Simulation summary

crystal & case & functional & remark & result \\
\hline
F-exchanged Si(110):H (one H per top Si atom) with 2.4 H per nm² converted to F & surface unit cell of 1.25 nm² & rev-vdW-DF2//r2SCAN+rVV10 & r2SCAN+rVV10 missed its lab check on level shifts & change in vacuum level on surface modification, aligned to the potential in the slab interior 0.42 eV \\
sphalerite-type AlN with Mg and Zr occupying 16.7% and 16.7% of the cation sublattice, respectively & zero stress, one Al$_{32}$Mg$_{8}$Zr$_{8}$N$_{48}$ special quasirandom structure (SQS) & r2SCAN+rVV10 & - & Al effective coordination number 3.9; mean Al bond length 1.905 angstrom; Zr effective coordination number 4.0; mean Zr bond length 2.058 angstrom; Mg effective coordination number 4.0; mean Mg bond length 2.070 angstrom \\
a free-standing (101) film of 8 cation layers cut from polar orthorhombic (Pca21) ZrO2 & polar axis c, with 3 H2O taken up on each face per 37 Å² cell & one-shot HSE06 on r2SCAN+rVV10 orbitals and geometries & not checked against measurements; includes the effect of the field from its faces' net charge; it may have no barrier to the lower form; only metastable & slab energy in excess of the bulk crystal and free H$_{2}$O at 0 K, divided by the total area of both surfaces 0.128 J/m^2; ΔE vs. bulk m-phase (P21/c) and free H$_{2}$O at 0 K 99.5 meV per cation \\
HCOOH adsorbed on the clean β-Ga$_{2}$O$_{3}$(010) surface & adsorbed without dissociation, 0.73/nm² & rev-vdW-DF2//r2SCAN+rVV10 & the surface is metastable, as it has a lower form; at best metastable, as a reacted form is lower in r2SCAN+rVV10; a bond of the surface opens & binding energy to the surface (negative if bound) -1.87 eV \\
free-standing (001) slab of tetragonal (P42/nmc) Hf$_{0.5}$Zr$_{0.5}$O$_{2}$ with 6 cation layers & planes indexed in a 3.6 × 3.6 × 5.2 Å lattice, alternating hafnium and zirconium planes, 2 Cl replacing oxygen at each of 1 site(s) per 26 Å² per face & LDA on r2SCAN+rVV10 geometries & not checked against measurements; the film left that phase as it relaxed, and what it became depends on the search & surface excess energy per unit area, averaged over the top and bottom surfaces and referenced to the crystal and free HCl and H$_{2}$O at 0 K 0.493 J/m^2; excess energy over the bulk monoclinic (P21/c) polymorph and free HCl and H$_{2}$O molecules at 0 K 215.9 meV per cation; surface reaction energy for HCl on the bare film, per O swapped for 2 Cl with H$_{2}$O eliminated (negative if downhill) -1.938 eV; magnitude of the vacuum potential step across the slab 0.00 eV \\
reaction Ru(Me-amd)* → Ru(CH3NC(CH3)NCH2)* + H* on Ru(10-15) & Me-amd: N,N'-dimethylacetamidinate & harmonic transition-state theory on RPBE//rev-vdW-DF2 & - & decadic logarithm of the forward rate coefficient in s⁻¹ at 200 °C 9.2; decadic logarithm of the forward rate coefficient in s⁻¹ at 300 °C 9.9; decadic logarithm of the forward rate coefficient in s⁻¹ at 400 °C 10.3; log10(k$_{rev}$/s⁻¹) at 300 °C, per site at unit coverages 5.1 \\
amorphous InGaZnO4 of low density (4.75 g/cm³) & O atom (of a hydroxyl; neighbours Ga at 1.93 Å (which has 4 O), Zn at 2.18 Å (4 O); H at 0.975 Å; 0.98 Å from the defect) at interstitial H (charge +1; as a hydroxyl; nearest metals Ga at 2.4 Å, Zn at 2.5 Å, Zn at 2.7 Å, Zn at 2.7 Å and Zn at 3.2 Å) & HSE06 on r2SCAN geometries & such values missed their lab check; a learned potential made the glass; the sign means little, as η is near 1 & NQCC C_Q for ¹⁷O -6.55 MHz; EFG asymmetry parameter η 0.90 \\
aqueous [Ta(H2PO4)2(OH)3(H2O)] & octahedral, singlet, ligand bound by 2 phosphoryl O, protonated at phosphoryl O ×4; ligand, in any protonation state: phosphate & ωB97M-V/SMD//B3LYP-D4 with 12 explicit outer waters & - & total intrinsic atomic orbital (IAO) charge on the outer waters 0.33 e \\